Within DFT-PBEsol, the sodium silver zirconium sulfide NaAg3ZrS4 [P-43m] is found to have a lowest zone-center optical phonon frequency (negative if imaginary) of 44.25 cm⁻¹, a relative permittivity εr (electronic contribution, averaged over directions) of 5.399, a mean long-wavelength refractive index of 2.324 and a refractive index difference ne − no of 0.000. Within MACE-MPA-0 (machine-learned potential), the tantalum nickel silicide TaNiSi [F-43m] (biaxially strained by -1% in the (001) plane) is found to have a lowest zone-center optical phonon frequency (negative if imaginary) of 191.3 cm⁻¹.